First-principles data

Q: What does rev-vdW-DF2 give for cyclo[CH2CH2CH2CH2CH2CH2CHCH] adsorbed on Al/Cu-terminated θ-CuAl2(101)?
A: The ΔZPE_ads is 0.01 eV, the net QTAIM charge on the adsorbate is -0.06 e, the change in work function due to adsorption of one adsorbate per 1.41 nm² is -0.69 eV and the highest-frequency harmonic mode of the adsorbate is 3030 cm-1.

Q: What does rev-vdW-DF2 give for cyclo[C(CH3)CH2CH2CH2CH] adsorbed on Hf/N-terminated HfN(100)?
A: The ΔZPE_ads is -0.08 eV, the net QTAIM charge on the adsorbate is -1.14 e, the change in work function due to adsorption of one adsorbate per 1.03 nm² is 0.41 eV and the highest-frequency harmonic mode of the adsorbate is 2968 cm-1.

Task: estimate the rev-vdW-DF2 result for N2 on the Al-terminated (10-11) surface of Ni2Al3.
Answer: ΔZPE_ads 0.05 eV, net QTAIM charge on the adsorbate -2.72 e, change in work function due to adsorption of one adsorbate per 1.21 nm² 0.27 eV and highest-frequency harmonic mode of the adsorbate 878 cm-1

Q: What does rev-vdW-DF2 give for AlH2(Me-amd) adsorbed on the Al/Ru-terminated (110) surface of RuAl (Me-amd: N,N'-dimethylacetamidinate)?
A: The ΔZPE_ads is 0.01 eV, the net QTAIM charge on the adsorbate is 0.61 e, the change in work function due to adsorption of one adsorbate per 1.01 nm² is -1.40 eV and the highest-frequency harmonic mode of the adsorbate is 3055 cm-1.

Task: estimate the rev-vdW-DF2 result for SiH3OC(CH3)(CHC(CH3)(O)) adsorbed on Ni/Si-terminated NiSi(010) (axes b < a < c) (remark: a lower, chelated state may have been missed).
Answer: ΔZPE_ads -0.07 eV, net QTAIM charge on the adsorbate -2.19 e, change in work function due to adsorption of one adsorbate per 1.16 nm² -0.23 eV and highest-frequency harmonic mode of the adsorbate 3058 cm-1

Q: What does rev-vdW-DF2 give for NO adsorbed on Si-terminated HfSi(210) (axes b < c < a)?
A: The ΔZPE_ads is 0.06 eV, the net QTAIM charge on the adsorbate is -1.82 e, the change in work function due to adsorption of one adsorbate per 1.07 nm² is 0.44 eV and the highest-frequency harmonic mode of the adsorbate is 873 cm-1.

Q: What does rev-vdW-DF2 give for CH3I adsorbed on Si-terminated Mo5Si3(110)?
A: The ΔZPE_ads is 0.01 eV, the net QTAIM charge on the adsorbate is 0.08 e, the change in work function due to adsorption of one adsorbate per 1.01 nm² is -0.92 eV and the highest-frequency harmonic mode of the adsorbate is 3100 cm-1.

Task: estimate the rev-vdW-DF2 result for iodine adatom on the (110) face of CoSi2 with both cobalt and silicon in the terminating layer.
Answer: ΔZPE_ads 0.01 eV, net QTAIM charge on the adsorbate -0.28 e, change in work function due to adsorption of one adsorbate per 1.21 nm² -0.09 eV and highest-frequency harmonic mode of the adsorbate 111 cm-1

Q: What does rev-vdW-DF2 give for IrF4 adsorbed on Ir(100)?
A: The ΔZPE_ads is -0.01 eV, the net QTAIM charge on the adsorbate is -1.10 e, the change in work function due to adsorption of one adsorbate per 1.19 nm² is 0.13 eV and the highest-frequency harmonic mode of the adsorbate is 468 cm-1.

Task: estimate the rev-vdW-DF2 result for Al(CH3)2Cp adsorbed on Al-terminated D023-ZrAl3(110) (remark: some starts fell apart, so it may be short-lived).
Answer: ΔZPE_ads 0 eV, net QTAIM charge on the adsorbate -1.17 e, change in work function due to adsorption of one adsorbate per 1.47 nm² -0.50 eV and highest-frequency harmonic mode of the adsorbate 3125 cm-1